{"compound": "C", "space_group": "Fd-3m", "system": "substitutional Ni impurity (Ni(C)), charge 0, spin 1, about C3v symmetry, nucleus: C with 4 C at 1.51 to 1.55 Å, 2.61 Å from the atom with the most spin, mean of 3 alike", "method": "HSE", "smallest-magnitude principal value of the ¹³C hyperfine tensor [MHz]": 2.79, "¹³C hyperfine principal value A2 (intermediate in magnitude) [MHz]": 3.19, "largest-magnitude principal value of the ¹³C hyperfine tensor [MHz]": 5.59, "core-polarization correction to the ¹³C Fermi-contact hyperfine coupling [MHz]": -0.61}
{"compound": "3C-SiC", "space_group": "F-43m", "system": "Mg on Si's site, 3C polytype, charge 0, spin 1, about C3v symmetry, nucleus: C with 3 Si at 1.84 to 1.86 Å and 1 Mg at 2.14 Å, with the most spin, mean of 3 alike", "method": "HSE", "smallest-magnitude principal value of the ¹³C hyperfine tensor [MHz]": 0.11, "¹³C hyperfine principal value A2 (intermediate in magnitude) [MHz]": -1.31, "largest-magnitude principal value of the ¹³C hyperfine tensor [MHz]": 60.8, "core-polarization correction to the ¹³C Fermi-contact hyperfine coupling [MHz]": -24.2}